Simulation summary

| crystal | case | method | remark | result |
|---|---|---|---|---|
| a 5-atom Al cluster on bare CoSi2(111), ending in a Si-Co-Si trilayer | lowest flat-lying form | r2SCAN+rVV10 | the flat form isn't level | shortest Al-Al distance within the cluster 2.59 Å; shortest distance to a surface Si atom 2.45 Å; net Bader charge on the cluster 4.85 e; net Hirshfeld spin moment on the cluster 0.0 μB; adhesion energy against the free cluster frozen in this shape (positive if bound) 13.22 eV |
| supported Al_6 cluster on 1L SnS2 (1T polytype) | most stable flat-lying geometry | r2SCAN+rVV10 | the flat form isn't level | shortest Al-Al distance within the cluster 2.54 Å; shortest distance to a surface S atom 2.32 Å; net Hirshfeld spin moment on the cluster 0.0 μB; adhesion energy against the free cluster frozen in this shape (positive if bound) 7.15 eV |
| a 4-atom Al cluster on monolayer MoSe2 | lowest heaped or upright form | r2SCAN+rVV10 | - | shortest Al-Al distance within the cluster 2.49 Å; shortest distance to a surface Se atom 2.55 Å; net Bader charge on the cluster 1.16 e; net Hirshfeld spin moment on the cluster 0.0 μB; adhesion energy against the free cluster frozen in this shape (positive if bound) 1.60 eV |